First-principles data

According to mTASK, the (110) face of Sb<sub>2</sub>OS<sub>2</sub> in Cmc2<sub>1</sub> (14.8 Å slab) has an ionization potential of 5.74 eV.
At the rVV10 level, a sheet of ordered Hf<sub>0.25</sub>Zr<sub>0.75</sub>S<sub>2</sub> in R-3m (thickness of 2 layers) shows an ionization potential of 6.50 eV.
According to HISS, the (010) face of Pb<sub>2</sub>SnS<sub>3</sub> in Pmmn (18.6 Å slab) has an ionization potential of 4.65 eV.
According to PBEsol, the (001) face of Bi<sub>2</sub>SSe<sub>2</sub> in Pnma (5.8 Å slab) has an ionization potential of 5.17 eV.